Calculated properties

r²SCAN predicts that GaAl₆As₅Bi₂ [R3m] has an atomic volume of 25 Å^3/atom.
PET-OMAD-S (machine-learned potential) predicts that SrPdAs [P63/mmc] has an atomic volume of 23 Å^3/atom.
HSE gives Zn₃Mg₂S₄Se [R3m] (same cell size and shape as Mg₂Cd₃S₄Se) a calculated band gap Eg of 2.3 eV.
GGA-PBEsol predicts that strontium aluminum niobate [I4/m] (remark: doubtful) has a harmonic average of the effective mass of holes over crystal directions of 1.208 m₀.
HSE gives ditantalum carbide [R-3m] (same cell size and shape as Zr₂C) a calculated band gap Eg of 0.0 eV. As measured, unstrained Ta2C (hexagonal L'3 type, P63/mmc) has a band gap of 0 eV (a metal, no gap).
SG4 predicts that RuAl7 [Cmmm] has a density of states within about 0.2 eV of the Fermi energy of 0.470 states/eV per atom.
r²SCAN predicts that Sc₂CS [I-42d] has a harmonic average of the effective mass of holes over crystal directions of 0.634 m₀.
PBEsol0+SOC gives IrCuK₂H₆ [P-3m1] (remark: without LO-TO splitting) a highest-frequency Γ mode without LO–TO splitting of 2014 cm-1.
MVS gives VW₃ [Cmcm] a density of states within about 0.2 eV of the Fermi energy of 0.351 states/eV per atom.
PET-OMat-S (machine-learned potential) predicts that Ga₂ZrLuLa [I-4m2] (pressurized to 2 GPa) has a minimum optical phonon frequency ω_min at the Γ point (imaginary modes negative) of 63.02 cm-1.
r²SCAN gives smithsonite (ZnCO3) [R-3c] (-1% biaxial strain in the (11-20) plane) an out-of-plane strain normal to (11-20) of 0.780 %.
r²SCAN gives Cu₄CdCaO₆ [Pmm2] a ΔHf of -1.2 eV per atom.